DFT results

1. InCuBa3 in C2/m: r2SCAN meta-GGA shortest distance between two atoms 2.434 Å
2. A15 Nb3Si in Pm-3n, Mn substituting for Si, 12.5% Mn: DFT (PBEsol) density of states within about 0.4 eV of the Fermi level 0.946 states/eV per atom
3. AgAs2 in P21/c, (001) surface, 11.5 Å film: HSE06 hybrid DFT (remark: doubtful: it includes the strain energy of another functional's geometry) surface energy 0.94 J/m²
4. α-FeSi2, Ti_Si, 1/16 substitution: DFT (PBEsol) substitution energy 0.35 eV
5. Nb4Ga2BC in P-31m: r2SCAN meta-GGA energy of formation -0.60 eV per atom
6. Cd2SrK2O4 in C2/m, Sr_Cd⁰, 27-atom supercell, referenced to the pure elements: HSE06 hybrid DFT defect formation energy -2.26 eV
7. NbZr3Hf (010) in P-1, 7.0 Å slab: DFT (PBEsol) calculated band gap 0.00 eV
8. Te4O9 in R-3: MS2 calculated widest gap near the Fermi level 2.633 eV, calculated gap between filled and empty levels 2.633 eV